First-principles data

## TiSi<sub>2</sub> (021) (Cmcm)/orthorhombic GeSe (100) interface
r2SCAN+rVV10 results
remark: this method failed a lab check: work of separation
W<sub>sep</sub>: 0.75 J m⁻²

## MgPd/GaN (0001) stack
r2SCAN results
specific interfacial energy: 1.47 J m⁻²

## HfB<sub>2</sub>/Si (100) stack
r2SCAN with HSE06 band edges results
remark: this method failed its lab check
electron injection barrier: 0.43 eV
hole injection barrier: 0.69 eV

## cubic Ge (100)/tetragonal Sr<sub>2</sub>ZnN<sub>2</sub> (001) interface
r2SCAN+rVV10 results
W<sub>sep</sub>: 1.77 J m⁻²
shortest distance across the interface: 2.00 Å
interface dipole potential step ΔV: 3.91 eV

## Ba/α-Ga<sub>2</sub>O<sub>3</sub> (0001) stack
r2SCAN with HSE06 band edges results
remark: this method failed its lab check
electron injection barrier: -0.29 eV
hole injection barrier: 4.92 eV

## TiN on AlGaN2(000-1)
r2SCAN with HSE06 band edges results
remark: this method failed its lab check
electron injection barrier: 2.22 eV
hole injection barrier: 1.97 eV

## tetragonal Hf<sub>5</sub>Te<sub>4</sub> (110)/MAX-phase Ti<sub>2</sub>AlN (0001) interface
r2SCAN+rVV10 results
W<sub>sep</sub>: 2.53 J m⁻²
shortest distance across the interface: 2.74 Å
ΔΦ (Hf<sub>5</sub>Te<sub>4</sub> relative to Ti<sub>2</sub>AlN): -1.35 eV

## Ti<sub>2</sub>AlN/AlGaN<sub>2</sub> (000-1) stack
r2SCAN results
specific interfacial energy: -2.07 J m⁻²

## 2D heterostructure PtTe<sub>2</sub>/MoSTe
r2SCAN+rVV10 with HSE06 band edges results
conduction band offset E<sub>c</sub>(PtTe<sub>2</sub>) − E<sub>c</sub>(MoSTe): -0.558 eV

## Cd/GaAs (110) stack
r2SCAN with HSE06 band edges results
remark: this method failed a lab check: a barrier's change between two contacts on one III–V crystal; this method failed a lab check: a barrier's change between two nitrides or other such compounds on Si or Ge
electron injection barrier: 0.89 eV
hole injection barrier: 0.34 eV
measured: Cd on GaAs: Schottky barrier for electrons = 0.82 eV (film, 1e+16 carriers per cm³, MOCVD-grown GaAs, metal deposited in UHV, I-V)

## In3Ru on amorphous HfO2
r2SCAN results
remark: a learned potential made the glass; this method failed a lab check: effective work function on HfO₂
EWF: 3.931 eV

## Al (001)/CaCO<sub>3</sub> (10−14) (calcite type)
r2SCAN+rVV10 with HSE06 band edges results
electron injection barrier: 2.72 eV